First-principles data

With B3LYP-D4/C-PCM with no outer waters, we obtain for aqueous-phase [BF3(H2O)] (tetrahedral configuration, multiplicity 1) a length of the B–F bond of 1.382 Å and a B–OH₂ distance of 1.574 Å.